compound, symmetry, system, theory, remark, result
"SiO2(101) (α-cristobalite, 4.9 single silanols/nm²)", -, "band of the wag of NH2 bonded to N (mixed with the antisymmetric Mo-Cl stretch of Cl bonded to Mo; skeletal bend at Mo bonded to three Cl, N and O; one mode per cell) at the reacting site after the step O-MoCl4* + N2H4 → O-MoCl3(NHNH2)* + HCl (earlier: MoCl5 binds at O-H and loses Cl as HCl), 1.6 nm² cell", rev-vdW-DF2, not checked against measurements; the product may have lower forms, absolute IR intensity A per cell (E-field perpendicular to the surface) 5.5 km/mol
amorphous In-Ga-Zn oxide (In:Ga:Zn = 5:1:6), -, "O atom (bonded to 3 In and 1 Zn; 3.22 Å from the defect) at an O vacancy holding one H (charge -1; as H on metal; the missing O was bonded to 2 In and 2 Zn; nearest metals Zn at 1.8 Å, In at 1.9 Å, In at 1.9 Å, Zn at 2.5 Å and Zn at 3.1 Å)", LAK on r²SCAN geometries, "such values missed their lab check; a learned potential made the glass; the structure isn't a minimum in HSE06; metals trap two of the electrons, and in HSE06 such forms are almost never as stable as charge +1", ¹⁷O quadrupolar coupling constant C_Q 2.37 MHz
a free-standing (101) film of 8 cation layers cut from polar orthorhombic (Pca21) HfO2, -, "polar axis c, with 4 H2O taken up on each face per 36 Å² cell", r²SCAN+rVV10, not checked against measurements; it may have no barrier to the lower form; only metastable, interlayer relaxation between cation layers 7 and 8 relative to the bulk (numbered from the positive polar surface) 2.0 %
reaction RuCp2* + O* → Ru(Cp)* + cyclo[CH(O)CHCHCHCH]* on Ru(10-15) precovered with 8.9 O per nm², -, 1.69 nm² cell, harmonic transition-state theory on optB88-vdW//rev-vdW-DF2, "the same calculation in rev-vdW-DF2 missed its lab check on clean surfaces' barriers; the layer rearranges into a higher form than its reference, and a lower one may exist; an adsorbate's ring lies on the surface, and has nearly left its metal; the layer rearranges into a lower form than its reference; the layer has a lower arrangement that the search missed; the barrier may be far too high, as the path may not begin at the reactant's lowest pose; the search may have missed a lower arrangement of the layer; the barrier may be too low, as DFT didn't follow the whole path; a lower path may have been missed; only an estimate, as no saddle converged; may be too fast, as any rise to the separated fragments isn't counted", "log10(kf/s⁻¹) at 200 °C, per site at unit coverages -10.5; log10(kf/s⁻¹) at 300 °C, per site at unit coverages -6.3; log10(kf/s⁻¹) at 400 °C, per site at unit coverages -3.4"
hydroxylated (001) surface of monoclinic ZrO2 with 7.5 bridging OH groups per nm², -, "band of the bend of OH bonded to two Zr (mixed with the rock of CH3 bonded to Si; the lower in wavenumber of 2 such; 3 modes per cell) at the reacting site after the step O-H* + SiMe3(NMe2) → O-SiMe3* + HNMe2, 1.1 nm² cell", DFT (PBEsol), "such values missed their lab check in r2SCAN+rVV10; the product may have lower forms; less sure, as it couples to atoms that were held", harmonic freq. (intensity-weighted avg.) 681 cm-1
additional indium atom in the amorphous TaB2 matrix, -, "relaxed from the largest voids, mean over sites", PBEsol on r²SCAN geometries, not checked against measurements; a learned potential made the glass, solution energy relative to bulk In 3.38 eV
BaTiO3(100), No. 99, "tetragonal perovskite structure, 15.9 Å slab, relaxed in the 1×1 cell, cut between atomic planes 1.99 Å apart, with Ti and O outermost on one side and Ba and O on the other, on the side cut with Ti and O outermost, for the Ti atom 0.14 Å below the outermost atom", r2SCAN meta-GGA, "in r2SCAN the structure is unstable, or nearly so, even before it's strained; may depend on the slab's thickness", z − z_bulk (z along the outward surface normal) -0.12 Å; in-plane shift Δr∥ from the bulk lattice site 0.07 Å; net Bader charge 2.23 e; minimum Ti-O distance 1.773 Å
θ-Al2O3, C2/m, "Si on Al's site next to interstitial H, charge +1, spin 1/2, on the Al site with 4 O at a mean 1.77 Å, about C1 symmetry, nucleus: O with 3 Al at 1.76 to 1.86 Å, 2.27 Å from the atom with the most spin", HSE06 hybrid DFT, this charge is never the stable one, principal component of A(¹⁷O) with the smallest absolute value -22.7 MHz; oxygen-17 hyperfine interaction tensor eigenvalue with the middle absolute value -22.7 MHz; ¹⁷O HFC principal value Aii (greatest in magnitude) -38.8 MHz; core-polarisation term of the isotropic ¹⁷O HFCC 3.71 MHz
Si, -, "defect pair of substitutional Zn and a Ni interstitial, charge -1, spin 1/2, about Cs symmetry, nucleus: Si with 4 Si at 2.33 to 2.45 Å and 1 Ni at 2.34 Å, 2.34 Å from the atom with the most spin, mean of 2 alike", r²SCAN on HSE06 geometries, the isotropic part lacks core polarization, isotropic hyperfine constant a(²⁹Si) 19.1 MHz; silicon-29 dipolar hyperfine coupling constant (A∥ − A_iso)/2 1.15 MHz
Ti(CH3)2Cp2 adsorbed on Si-terminated C54-TiSi2(111) precovered with 7.7 CH3 per nm², -, 1.82 nm² cell, optB88-vdW//rev-vdW-DF2, the same calculation in rev-vdW-DF2 missed its lab check on clean surfaces; the surface itself rearranges, "surface binding energy of the adsorbate, Eb (negative if bound) -0.80 eV; shift in adsorption energy vs. the clean surface (positive if weaker) 0.00 eV"
Pt, No. 225, "isolated 0.68 nm thick (111) slab, 3 atomic layers, with 7.5 O atoms/nm² adsorbed in an ordered layer on the top face", DFT (PBEsol), -, O height above the topmost atom of the film 1.14 Å; shortest O–Pt adsorbate–substrate distance 2.01 Å